Task: estimate the r2SCAN meta-GGA result for hexagonal SrAl2As2 (#194).
Answer: effective mass of electrons 0.32 m_0

Q: What does HSEsol give for tetragonal Ti4Ni4In2BiSb (#82) (-0.5% biaxial strain in the (001) plane)?
A: The lowest q = 0 optical phonon frequency ν_opt (minus sign if imaginary) is 95.13 cm⁻¹.

Task: estimate the HSE06 hybrid DFT result for orthorhombic ordered Ga0.2Al0.8P0.2As0.8 (#44) (at 6 GPa).
Answer: calculated Eg^dir 2.095 eV

Task: estimate the DFT (PBEsol) result for chalcopyrite CuAlS2 (I-42d).
Answer: ΔHf -0.8 eV per atom

Task: estimate the r2SCAN meta-GGA result for orthorhombic BaCa2S3 (#71).
Answer: ΔHf -2.4 eV per atom

As measured, unstrained SnBr2 (Pnma) has a band gap of 3.4 eV.
Q: What does GW (G0W0@r²SCAN) give for monoclinic SnBr2 (#12) (on the lattice of SnCl2)?
A: The calculated Eg^dir is 2.571 eV.

Task: estimate the revTPSS result for tetragonal ordered Sn0.5Ge0.25Si0.25 (#115) (-0.5% biaxial strain in the (001) plane) (remark: doubtful: the gap is so narrow that the bands may be crossed or inverted).
Answer: calculated electronic band gap 0.1 eV

Task: estimate the DD-RSH-CAM result for cubic GeH4 (#217).
Answer: calculated electronic band gap 10.2 eV

Task: estimate the r2SCAN meta-GGA result for orthorhombic CoNiB2 (#38).
Answer: density of electronic states g(E) within roughly 0.2 eV on either side of the Fermi level 0.485 states/eV per atom and ⟨vF⟩ 3.503 10⁵ m/s

Task: estimate the r²SCAN+D3(BJ) result for rhombohedral Y6MoO12 (#148) (+3% uniaxial strain along [11-20], other dimensions held).
Answer: ε∞ (isotropic average) 4.434 and orientationally averaged refractive index in the long-wavelength limit 2.106

Q: What does r2SCAN meta-GGA give for tetragonal Cu2PS4 (#121) (+1.2% biaxial strain in the (001) plane)?
A: The lowest q = 0 optical phonon frequency ν_opt (minus sign if imaginary) is 86.34 cm⁻¹.

Q: What does r2SCAN meta-GGA give for tetragonal Ta3VW4 (#123)?
A: The atomic volume is 16 Å^3/atom.

Task: estimate the DFT (PBEsol) result for monoclinic K2PbSTe (#11) (+1.2% shear strain between [100] and [010]).
Answer: static dielectric constant ε0 10

Task: estimate the r2SCAN meta-GGA result for trigonal TlCu3S2 (#164).
Answer: directionally averaged lattice thermal conductivity κL at room temperature 0.857 W/m-K, κ_lat ⊥ c at room temperature 1.075 W/m-K, c-axis κ_lat at room temperature 0.420 W/m-K and mean phonon thermal conductivity κph at room temperature, excluding phonon-isotope scattering 0.860 W/m-K

Task: estimate the DFT-LDA result for YScS2 (Cm).
Answer: density of electronic states g(E) within roughly 0.4 eV on either side of the Fermi level 0.377 states/eV per atom

Task: estimate the HSE06 hybrid DFT result for tetragonal ordered SrScIn0.75Ga0.25 (#107) (remark: without LO-TO splitting).
Answer: highest phonon wavenumber at q = 0 (without LO–TO splitting) 234 cm⁻¹